Computed values

Within r²SCAN, LaScZn10 in Pmmm is found to have a R at λ = 450 nm of 61 %, a R at λ = 550 nm of 56 %, a R at λ = 633 nm of 58 % and a R at λ = 650 nm of 58 %.
Within r²SCAN, rhombohedral Fe₂Co₂Al in R3̄m, no. 166 is found to have a R at λ = 450 nm of 49 %, a R at λ = 550 nm of 54 %, a R at λ = 633 nm of 57 % and a R at λ = 650 nm of 56 %.
tetragonal Sr₂IrPt₃Si₄ in P4̄m2, no. 115 was studied in r²SCAN, where its R at λ = 450 nm equals 48 %, its R at λ = 550 nm equals 57 %, its R at λ = 633 nm equals 60 % and its R at λ = 650 nm equals 59 %.
Ca12Zn6Sn in Im-3 was studied in r²SCAN, where its R at λ = 450 nm equals 58 %, its R at λ = 550 nm equals 58 %, its R at λ = 633 nm equals 66 % and its R at λ = 650 nm equals 68 %.
tetragonal Sr₂Pt₃AuBi₄ in P4̄m2, no. 115 was studied in r2SCAN+rVV10, where its R at λ = 450 nm equals 43 %, its R at λ = 550 nm equals 50 %, its R at λ = 633 nm equals 56 % and its R at λ = 650 nm equals 56 %.
Mg2CuAu4Sn in R-3m was studied in r²SCAN, where its R at λ = 450 nm equals 72 %, its R at λ = 550 nm equals 75 %, its R at λ = 633 nm equals 73 % and its R at λ = 650 nm equals 73 %.
orthorhombic NiRuZnAl in Pmmm, no. 47 was studied in r²SCAN, where its R at λ = 450 nm equals 51 %, its R at λ = 550 nm equals 53 %, its R at λ = 633 nm equals 54 % and its R at λ = 650 nm equals 55 %.
Within r²SCAN, hexagonal Nb₃SeS₃ in P6₃/m, no. 176 is found to have a R at λ = 450 nm of 41 %, a R at λ = 550 nm of 43 %, a R at λ = 633 nm of 39 % and a R at λ = 650 nm of 39 %.
Zr2TiPt in P4/mmm was studied in r²SCAN, where its R at λ = 450 nm equals 48 %, its R at λ = 550 nm equals 57 %, its R at λ = 633 nm equals 64 % and its R at λ = 650 nm equals 64 %.
tetragonal Th₂AlH₄ in I4/mcm, no. 140 was studied in r²SCAN, where its R at λ = 450 nm equals 52 %, its R at λ = 550 nm equals 59 %, its R at λ = 633 nm equals 59 % and its R at λ = 650 nm equals 59 %.
Y3AlC in Pm-3m was studied in r²SCAN, where its R at λ = 450 nm equals 57 %, its R at λ = 550 nm equals 46 %, its R at λ = 633 nm equals 43 % and its R at λ = 650 nm equals 43 %.
Within r²SCAN, tetragonal Hf₄Ni₄Si₇ in I4/mmm, no. 139 is found to have a R at λ = 450 nm of 47 %, a R at λ = 550 nm of 45 %, a R at λ = 633 nm of 50 % and a R at λ = 650 nm of 50 %.